Calculated properties

| formula | space group | theory | elastic constant C$_{44}$ [GPa] | Poisson's ratio from the Hill-averaged bulk and shear moduli | longitudinal wave velocity of the polycrystalline aggregate [km s⁻¹] | polycrystalline shear wave velocity [km s⁻¹] | Debye temperature from elastic constants [K] |
|---|---|---|---|---|---|---|---|
| Lu2 O5 Sr3 Te1 | P4/mmm | SevenNet-l3i5 (machine-learned potential) | 22.10 | 0.323 | 4.319 | 2.209 | 275.4 |